| Formula | Symmetry | Case | Theory | Remark | Result |
|---|---|---|---|---|---|
| 4H-SiC | - | (V_Si–V_C) defect complex, 4H polytype, charge +1, spin 3/2, on the hexagonal site of C and the hexagonal site of Si, about C3v symmetry, nucleus: Si with 4 C at 1.84 to 1.90 Å, 1.84 Å from the atom with the most spin, mean of 6 alike | DD-PBE0 on HSE06 geometries | a state with opposed spins is lower; not HSE06's ground state | net spin on the atom (in its Voronoi cell) 0.013 electrons |
| Si-I | - | (Fᵢ–Au_Si) defect complex, charge +1, spin 1/2, about Cs symmetry, nucleus: Si with 4 Si at 2.35 to 2.36 Å, 3.69 Å from the atom with the most spin, mean of 2 alike | HSE06 | - | net spin on the atom (in its Voronoi cell) 0.022 electrons; net s spin on the atom (in its PAW sphere) 0.002 electrons; net p spin on the atom (in its PAW sphere) 0.008 electrons; net d spin on the atom (in its PAW sphere) 0.001 electrons |
| β-Si₃N₄ | - | Sn_Si, charge -1, spin 1/2, about Cs symmetry, nucleus: Si with 4 N at 1.71 to 1.73 Å, 5.88 Å from the atom with the most spin, mean of 2 alike | r²SCAN on HSE06 geometries | this charge is never the stable one | net spin on the atom (in its Voronoi cell) 0.002 electrons |
| monoclinic ZrO₂ | - | (V_O–N_O) defect complex, charge 0, spin 1/2, on the O site with 4 Zr at a mean 2.21 Å and the O site with 3 Zr at a mean 2.09 Å, about C1 symmetry, nucleus: Zr with 6 O at 2.08 to 2.28 Å and 1 N at 2.21 Å, 6.23 Å from the atom with the most spin | DD-PBE0 on HSE06 geometries | - | net spin on the atom (in its Voronoi cell) 0.009 electrons |
| α-quartz SiO2 | P3221 | Mg on Si's site next to P on Si's site, charge 0, spin 1/2, about C1 symmetry, nucleus: P with 4 O at 1.48 to 1.55 Å, part of the defect, 4.16 Å from the atom with the most spin | DD-PBE0 on HSE06 geometries | HSE06, which gave the structure, may spread the hole too far | net spin on the atom (in its Voronoi cell) 0.000 electrons |
| wurtzite ZnO | - | Cu_Zn, charge +1, spin 1, about C1 symmetry, nucleus: Cu with 4 O at 1.88 to 1.91 Å, part of the defect and with the most spin | HSE06 | - | net spin on the atom (in its Voronoi cell) 1.006 electrons; net s spin on the atom (in its PAW sphere) -0.009 electrons; net p spin on the atom (in its PAW sphere) 0.018 electrons; net d spin on the atom (in its PAW sphere) 0.978 electrons |
| hafnon (HfSiO₄) | - | Si_Hf, charge -1, spin 1/2, about C1 symmetry, nucleus: Si with 3 O at 1.74 to 1.78 Å, part of the defect and with the most spin | DD-PBE0 on HSE06 geometries | - | net spin on the atom (in its Voronoi cell) 0.620 electrons |
| monoclinic HfO2 | P21/c | Cu on Hf's site, charge -1, spin 1, about C1 symmetry, nucleus: Hf with 7 O at 2.04 to 2.24 Å, 3.08 Å from the atom with the most spin | PBEsol on HSE06 geometries | the ground state is unsure | net spin on the atom (in its Voronoi cell) -0.002 electrons |
| C | Fd3̄m, no. 227 | Mg_C, charge 0, spin 1, about C3v symmetry, nucleus: C with 4 C at 1.54 to 1.56 Å, 2.53 Å from the atom with the most spin, mean of 3 alike | r²SCAN on HSE06 geometries | - | net spin on the atom (in its Voronoi cell) 0.011 electrons |
| rutile SnO2 | P42/mnm | vacancy of Sn, charge -1, spin 1/2, about C1 symmetry, nucleus: Sn with 6 O at 1.95 to 2.10 Å, 4.43 Å from the atom with the most spin | HSE06 | the state is in doubt | net spin on the atom (in its Voronoi cell) 0.000 electrons |
| α-quartz GeO₂ | P3₁21, no. 152 | V_Ge, charge -1, spin 1/2, about C1 symmetry, nucleus: Ge with 4 O at 1.73 to 1.74 Å, 4.42 Å from the atom with the most spin | r²SCAN on HSE06 geometries | this charge is never the stable one | net spin on the atom (in its Voronoi cell) -0.001 electrons |
| Si2N2O | Cmc21 | vacancy of N next to interstitial H, charge +1, spin 1/2, about C1 symmetry, nucleus: Si with 1 O at 1.66 Å and 3 N at 1.71 to 1.72 Å, 3.1 Å from the atom with the most spin | DD-PBE0 on HSE06 geometries | this charge is never the stable one | net spin on the atom (in its Voronoi cell) 0.005 electrons |